Calculated properties

rigid-ion Morse (force field) gives Sc2ZnGeO6 (space group R3) (+5.4% shear strain between [11-20] and [1-100]) a strain energy Es of 9.837 meV/atom and a τ_shear of 5.404 GPa.